Calculated properties

Task: estimate the BEEF-vdW result for Ta2Ir5Mn in #38.
Answer: magnetic moment 0.3 μB per atom

Q: What does WC give for ordered PbSn0.5Si0.5Sb2 in #82 (remark: doubtful: it includes the strain energy of another functional's geometry)?
A: The formation energy is 0.1 eV per atom.